Calculations on the reaction SiCl2F2* → SiCl2F* + F* on Si-terminated CoSi2(111) with optB88-vdW//rev-vdW-DF2 (remark: not checked against measurements) yield a reaction energy relative to isolated adsorbed species, without coadsorbate interactions of -0.43 eV.
With r2SCAN+rVV10//rev-vdW-DF2, we obtain for the reaction Nb(Cp)* → Nb* + (Cp)* on Si-terminated NbSi2(10-12) (remark: this method puts whole depositions too far uphill; the surface itself rearranges) a reaction energy relative to isolated adsorbed species, without coadsorbate interactions of 1.96 eV.
Calculations on the reaction AlCpI2* → AlI2* + (Cp)* on Al-terminated θ-CuAl2(001) with RPBE//rev-vdW-DF2 (remark: this method puts whole depositions too far uphill; an adsorbate has partly split) yield a reaction energy relative to isolated adsorbed species, without coadsorbate interactions of 0.05 eV.
Calculations on the reaction Si-C + H2O → Si-OH + H-C of one molecule with one Si-C bond in amorphous SiCN:H with a hydrogen content of 21 at.% (simulation cell Si46N32C26H28) (lowest found in a search over such bonds) with rev-vdW-DF2 on r2SCAN+rVV10 geometries (remark: the same calculation in r2SCAN+rVV10 missed its lab check on reaction energies; the glass is a bond-switching model; this glass's gap and easiest reactions may be those of defects) yield an energy change on reaction, starting from the free gas and the gas-free glass (negative when favoured) of -1.62 eV.